Calculated properties

orthorhombic La4Se3SF4 (Fmm2) by r2SCAN+D3(BJ) (remark: doubtful: it includes the strain energy of another functional's geometry) => ΔEf -3.4 eV per atom
Tl2Cu6Se3S (Cm) by DFT (PBEsol) => frequency of the highest optical mode at Γ in the computed cell 292.2 1/cm
rhombohedral In2Al5P3As4 (R3m) by GFN1-xTB (tight binding) => volume per atom 23 A^3/atom
orthorhombic Zn3Cd2In2S8 (F222), -1.2% biaxial strain parallel to (001) by hybrid DFT (HSE06) => volume per atom 23 A^3/atom
rhombohedral ordered Sc0.4In0.4Ga0.2N (R3m) by hybrid DFT (HSE06) => theoretical Eg^dir 2.946 eV
cubic ordered Mo0.75W0.25 (Pm-3n) by DFT (r2SCAN) => near-Fermi-level density of states (DOS, window half-width ≈ 0.2 eV) 0.468 states/eV per atom
Rh2NiIn4 (I4/mmm) by DFT (PBEsol) => volume per atom 18 A^3/atom
AsSAt (P21/m) by PET-MAD-S 1.6 (machine-learned potential) (remark: doubtful: it relaxed to a cell whose proportions differ from the given one's by over 8%; without LO-TO splitting) => highest phonon wavenumber at q = 0 (without LO–TO splitting) 356 1/cm
In4GaP2Sb3 (R3m), -2% biaxial strain in the (0001) plane by hybrid DFT (HSE06) => strain-induced change in total energy 8.862 meV/atom, avg. in-plane stress (+ = tension) -2.439 GPa
chalcopyrite CuGaTe2 by hybrid DFT (HSE06) => theoretical Eg^dir 1.317 eV; vs lab value: band gap 1.23 eV (chalcopyrite)
NbRhIr2 (P4/mmm) by DFT (r2SCAN) => resistivity ρ at 300 K 8 μΩ-cm
orthorhombic CsAgCdSe2 (Cmme) by TASK => me* 0.37 m0